Formula, Space group, System, Functional, Remark, Result
rhombohedral Mg2ScNbO6, "R3, No. 146", "Cl replacing O (site 1 of 2), 1 of 24 replaced", hybrid DFT (HSE06), -, "a 5.248 Å; cell length c 14.22 Å; ⟨dNN⟩ (dopant site, 4-fold coordination) 2.393 Å; ΔV/V (per-atom volumes) 3.338 %"
hexagonal TiHf8, "P6/mmm, No. 191", -, BLYP, doubtful: it includes the strain energy of another functional's geometry, heat of formation 0.10 eV/atom
NbCu2, P63/mmc, "(10-10) surface, 8.4 Å film", r²SCAN+SOC, doubtful: it includes the strain energy of another functional's geometry, surface energy per unit area 2.05 J m-2
tetragonal Sr4Cu4SOSe2F4, "I4mm, No. 107", -, SevenNet-l3i5 (machine-learned potential), -, mean atomic volume 17.2 Å³ per atom